DFT results

When monoclinic SnWO4 [P21/c, monoclinic] is calculated with r2SCAN shifted to the HSE06 gap, the refractive index at long wavelengths is 2.32, the electronic permittivity is 5.40, the refractive index at 589 nm is 2.46, the birefringence at long wavelengths is 0.130, the birefringence at 589 nm is 0.177 and the Abbe number is 12.

When orthorhombic La5CoIrAu2 [Cmc21, orthorhombic] is calculated with r2SCAN meta-GGA, the volume is 27.5 Å³ per atom.